Q: What does MACE-MPA-0 (machine-learned potential) give for tetragonal PtZnAg2 in #99?
A: The energy of formation is -0.19 eV/atom.

Q: What does DFT (PBEsol) give for RbKHgO2 in I4mm?
A: The energy of formation is -1.09 eV/atom.

Task: estimate the RPA@r2SCAN result for rhombohedral Hf2ZrC2 in #166 (remark: doubtful: it includes the strain energy of another functional's geometry).
Answer: energy of formation -0.85 eV/atom

Task: estimate the BEEF-vdW result for LiGaCl4 in I-4 (remark: doubtful: it relaxed to a cell whose proportions differ from the given one's by over 8%).
Answer: energy of formation -1.54 eV/atom

Q: What does PET-OMat-S+D3(BJ) (machine-learned potential) give for rhombohedral MgVI4 in #166?
A: The energy of formation is -1.05 eV/atom.

Q: What does r2SCAN meta-GGA give for cubic Mn8N in #225?
A: The energy of formation is 0.05 eV/atom.

Q: What does DFT (PBEsol) give for TiSi5C6 in R3?
A: The energy of formation is -0.18 eV/atom.

Task: estimate the SevenNet-l3i5 (machine-learned potential) result for tetragonal YW2Si2C in #123.
Answer: energy of formation -0.39 eV/atom

Task: estimate the DFT (PBEsol) result for Ni2Cu3 in C2/m.
Answer: energy of formation 0.02 eV/atom

Task: estimate the MS2 result for ZrHf2S2Se4 in P3m1 (remark: doubtful: it includes the strain energy of another functional's geometry).
Answer: energy of formation -1.49 eV/atom

Task: estimate the PET-OMat-S (machine-learned potential) result for tetragonal Pd2CuGa in #123.
Answer: energy of formation -0.47 eV/atom

Task: estimate the SevenNet-0+D3(BJ) (machine-learned potential) result for tetragonal Sr3SiO5 in #140.
Answer: energy of formation -3.11 eV/atom

Task: estimate the PET-MAD-S 1.6 (machine-learned potential) result for HfZrMoN3 in P-6m2.
Answer: energy of formation -1.35 eV/atom

Task: estimate the PET-MAD-S 1.6 (machine-learned potential) result for hexagonal Ti2MoC2Si in #187.
Answer: energy of formation -0.75 eV/atom

Q: What does rev-vdW-DF2 give for hexagonal Ta4SbC2As in #187?
A: The energy of formation is -0.49 eV/atom.

Task: estimate the DFT (PBEsol) result for orthorhombic ordered Hg0.5Zn0.5Te in #26.
Answer: energy of formation -0.26 eV/atom

Q: What does r2SCAN+rVV10 give for hexagonal VWSe2Te2 in #187?
A: The energy of formation is -0.46 eV/atom.

Task: estimate the DFT-LDA result for orthorhombic Au2HgSiS2Se2 in #42.
Answer: energy of formation -0.18 eV/atom

Q: What does DFT-LDA give for trigonal ordered HgS0.625Te0.375 in #156 (remark: doubtful: it includes the strain energy of another functional's geometry)?
A: The energy of formation is -0.16 eV/atom.

Q: What does HSE06+D3(BJ) give for AgSCO3F3 in R-3?
A: The energy of formation is -1.31 eV/atom.

Q: What does BEEF-vdW give for trigonal KMgRhCl6 in #149?
A: The energy of formation is -1.48 eV/atom.

Q: What does DFT (PBEsol) give for cubic Li2CuAs in #216?
A: The energy of formation is -0.49 eV/atom.

Q: What does OFR2 give for cubic Ag3AsSe4 in #215?
A: The energy of formation is -0.03 eV/atom.

Task: estimate the DFT (PBEsol) result for Ga5N2As3 in R3m.
Answer: energy of formation -0.11 eV/atom